compound & space group & system & functional & remark & result \\
\hline
Y₂TaNbO₈ (yttrium tantalum niobium oxide) & C222, No. 21 & at 6 GPa & GGA-PBEsol & - & calculated electronic band gap 2.2 eV \\
Nb₂CN & P3m1, No. 156 & - & GGA-PBE & - & atomic volume 14 Å³ per atom \\
Cu₂CdSnO₄ (copper cadmium tin oxide) & C2/m, No. 12 & -0.75% biaxial strain in the (001) plane & r²SCAN & - & atomic volume 14 Å³ per atom \\
Ga₆N₅P & P3m1, No. 156 & - & PBE+D4 & - & N(E) within ~0.4 eV of E_F 0.044 states/eV per atom \\
HfZr3O8 & Pmmm & at 9 GPa & GGA-PBE & doubtful & m_h* (harmonic average over directions) 0.705 m_0 \\
SnGe₃S₄ & Cmmm, No. 65 & - & GGA-PBE & - & heat of formation -0.3 eV per atom \\
indium monosulfide & - & two-dimensional crystal, +1.5% uniaxial strain in its plane, at right angles to a shortest lattice vector & rev-vdW-DF2 & without LO-TO splitting & ω_max(Γ) 281 cm-1 \\
tetragonal perovskite lead titanium oxide & - & - & HSE & - & calculated smallest direct gap 3.574 eV \\
Ta₂NbW₃ intermetallic & Cmmm, No. 65 & - & PET-OMAD-S (machine-learned potential) & without LO-TO splitting & ω_max(Γ) 209 cm-1 \\
K3NbO8 & I-42m & - & GGA-PBEsol & - & calculated electronic band gap 2.6 eV \\
Bi₃SbTe₆ & - & two-dimensional crystal & GGA-PBEsol & - & calculated electronic band gap 0.8 eV \\
ReSSe & R3m & - & PBE+D3(BJ) & - & atomic volume 18 Å³ per atom \\